## Sb2Se3, sheet
DFT-PBEsol results
electron affinity: 4.45 eV

## SrPbPBr, freestanding sheet
PBE0@PBE results
remark: doubtful
electron affinity: 4.22 eV

## GeP, sheet, +1% biaxial strain in its plane
PBE0@PBE results
electron affinity: 3.44 eV

## hafnium diselenide (HfSe2), freestanding sheet
DFT-r2SCAN results
electron affinity: 4.91 eV

## NbSeI2, freestanding sheet
DFT-r2SCAN results
electron affinity: 4.57 eV

## GeSb2Se4, freestanding sheet
DFT-PBE results
remark: doubtful
electron affinity: 5.62 eV

## HfSn2S5Se, freestanding sheet, in-plane strain: -0.75%, biaxial
DFT-PBEsol results
remark: doubtful
electron affinity: 5.58 eV

## platinum disulfide (PtS2), freestanding sheet
DFT-HSE06 results
electron affinity: 4.33 eV

## Sn4S2SeTe, freestanding sheet
DFT-PBE results
remark: doubtful
electron affinity: 3.28 eV

## molybdenum ditelluride (MoTe2), freestanding sheet
HSE06@PBE results
electron affinity: 3.29 eV

## Sn3MgO4, freestanding sheet
DFT-HSE06 results
remark: doubtful
electron affinity: 1.79 eV

## magnesium bromide (MgBr2), freestanding sheet
TPSS results
electron affinity: 2.70 eV

## WO2, sheet
PBE0@PBE results
electron affinity: 4.21 eV

## MoTeSe, sheet
DFT (LDA) results
electron affinity: 4.09 eV

## HfSeO, freestanding sheet, in-plane strain: +1%, biaxial
DFT-r2SCAN results
remark: doubtful
electron affinity: 2.22 eV

## CrAsS4, freestanding sheet, in-plane strain: +2.25%, biaxial
HSEsol results
remark: not the ground state
electron affinity: 5.31 eV

## MoSe2, sheet, +1.5% biaxial strain in its plane
DFT-PBEsol results
electron affinity: 4.02 eV

## Re3Te2Se2Br, freestanding sheet, in-plane strain: +1%, biaxial
DFT-PBE results
electron affinity: 4.99 eV

## SnZnSe2, freestanding sheet, using the SnZnS2 cell parameters
DFT-PBE results
remark: doubtful
electron affinity: 3.85 eV

## indium monoselenide (InSe), freestanding sheet, in-plane strain: +4.8%, biaxial
rSCAN results
electron affinity: 5.08 eV

## WMoO6, sheet
DFT-r2SCAN results
remark: doubtful
electron affinity: 7.95 eV

## lead selenide (PbSe), freestanding sheet
MS2 results
electron affinity: 3.13 eV

## MoSTe, freestanding sheet
PBEsol+D3(BJ) results
remark: doubtful
electron affinity: 4.78 eV

## In5GaTe4Se2, freestanding sheet, in-plane strain: +3%, biaxial
DFT-PBEsol results
electron affinity: 4.37 eV

## gallium(II) sulfide (GaS), freestanding sheet
PBE+D3(BJ) results
electron affinity: 3.81 eV

## arsenic triselenide (As2Se3), freestanding sheet, uniaxial strain of +0.8% parallel to the shortest primitive vector
HSE06@PBE results
electron affinity: 3.45 eV

## Pb3SO6, sheet
DFT-PBE results
electron affinity: 3.15 eV

## Cd2SbI, freestanding sheet
PBE+D3(BJ) results
remark: doubtful
electron affinity: 3.94 eV

## BiSbSeTe2, freestanding sheet, uniaxial strain εyy = +4.5%, y in-plane and ⊥ shortest lattice vector
PBE+D3(BJ) results
electron affinity: 4.71 eV

## HfTiS2Se2, sheet
DFT-PBE results
remark: doubtful
electron affinity: 5.51 eV

## gallium selenide (GaSe), freestanding sheet
DFT-PBE results
electron affinity: 4.00 eV

## tin monosulfide (SnS), freestanding sheet, using the SnSe cell parameters
DFT (LDA) results
electron affinity: 3.71 eV